Simulation summary

* m-phase HfO₂ (P21/c) containing scandium at 12.5% and tungsten at 6.25% of all cations, fully relaxed, single Hf₂₆Sc₄W₂O₆₄ SQS: HSE06 (remark: not checked against measurements) mean optical dielectric constant 4.37